Calculations on Pd3Ni3Ag2AuGa6 in R3 with r2SCAN yield a formation energy from the elements of -0.28 eV atom⁻¹.

With PBEsol, we obtain for Ba3V2O7 in I4/mmm (spins ferromagnetic) an electronic DOS in a window of about ±0.4 eV centered on the Fermi energy of 0.343 states/eV per atom, a spin polarization near EF of 10.03 % and a largest single-site spin moment (m_max) of 0.225 μ_B.

Calculations on Ta2HfC in P63/mmc (at 15 GPa) with r2SCAN+SOC yield an electronic DOS in a window of about ±0.2 eV centered on the Fermi energy of 0.797 states/eV per atom.

Calculations on Sr2SnH8 in C2/m with DD-r2SCANH yield a calculated bandgap energy of 4.08 eV.

Calculations on Cd5BeS3Te3 in Cm (biaxially strained by -1.2% in the (001) plane) with r2SCANh yield a calculated lowest direct bandgap of 1.716 eV.

With SevenNet-l3i5 (machine-learned potential), we obtain for Sc3RhRu2Ge3 in Amm2 a formation energy from the elements of -0.89 eV atom⁻¹.

With r2SCAN, we obtain for BiNi8CuSn2 in P3m1 an electronic DOS in a window of about ±0.4 eV centered on the Fermi energy of 0.714 states/eV per atom.

With PBEsol+DMFT, we obtain for RuCo4Ni3 in Pmmm a largest persistent d-electron local moment in the paramagnet of 0.939 μ_B, a max. instantaneous d moment of 1.656 μ_B and a quasiparticle mass enhancement 1/Z of 2.152.